Q: What does HSE06 on r2SCAN geometries give for germanium (space group Fd-3m) substitutionally doped with arsenic to 6.8×10²⁰ atoms/cm³ (1.56 atomic percent) (neutral dopants on a regular lattice, r2SCAN cell of the dopant-free crystal, SOC off, L valley used for the CBM) (remark: not checked against measurements)?
A: The rms electron–defect scattering matrix element of the dopant multiplied by supercell volume Ω, for q = 0.96 Å⁻¹ at 0.02 eV from the conduction band edge is 110 eV Å³.

Task: estimate the DFT-r2SCAN result for R3m-phase InGaZnO4 doped on the In site at Y/(Y + In) = 25 at.% (3.1×10²¹ Y atoms/cm³) (ordered uncharged dopants in a crystal with separate gallium and zinc layers, r2SCAN-optimized lattice of the undoped material, spin-orbit effects ignored) (remark: not checked against measurements).
Answer: rms electron–defect scattering matrix element of the dopant multiplied by supercell volume Ω, for q = 1.12 Å⁻¹ at 2.69 eV from the conduction band edge 14 eV Å³

Q: What does TASK on r2SCAN geometries give for InP (F-43m) with Bi on 3.12% of the P sites (6.1×10²⁰ cm⁻³) (periodic array of neutral dopants, at the undoped r2SCAN+rVV10 lattice, no spin-orbit coupling) (remark: not checked against measurements)?
A: The rms electron–defect scattering matrix element of the dopant multiplied by supercell volume Ω, for q = 0.93 Å⁻¹ at 0.90 eV from the conduction band edge is 63 eV Å³.

Task: estimate the TASK on r2SCAN geometries result for GaAs (F-43m) with Se on 3.12% of the As sites (6.9×10²⁰ cm⁻³) (periodic array of neutral dopants, at the undoped r2SCAN lattice, no spin-orbit coupling) (remark: not checked against measurements).
Answer: rms electron–defect scattering matrix element of the dopant multiplied by supercell volume Ω, for q = 0.96 Å⁻¹ at 0.42 eV from the conduction band edge 63 eV Å³

Q: What does DFT-r2SCAN give for SnO2 (P42/mnm) heavily doped with Ta to 1.7×10²¹ cm⁻³ (6.25% substitution of Sn) (neutral dopants on a regular lattice, r2SCAN cell of the dopant-free crystal, SOC off) (remark: not checked against measurements)?
A: The rms electron–defect scattering matrix element of the dopant multiplied by supercell volume Ω, for q = 0.82 Å⁻¹ at 1.90 eV from the conduction band edge is 38 eV Å³.